DFT results

- CuNbRu2 [P4/mmm]: GGA-PBEsol bulk resistivity at room temperature 17.3 μΩ cm
- TeZn [R3m]: DSH+SOC calculated minimum direct energy gap 2.345 eV; vs experiment: TeZn (F-43m): band gap 2.26 eV (bulk)
- Tl2HSBr [P21/m], -2% uniaxial strain along [100]: r2SCAN meta-GGA atomic volume 26.9 Å3/atom
- CHf2Ir6 [Fm-3m]: MACE-MPA-0 (machine-learned potential) (remark: without LO-TO splitting) ω_max(Γ) 449 cm⁻¹